crystal, space group, theory, density of states within about 0.4 eV of the Fermi level [states/eV per atom]
Zr₃Ti₃CoSe₂, P31m, SG4, 0.857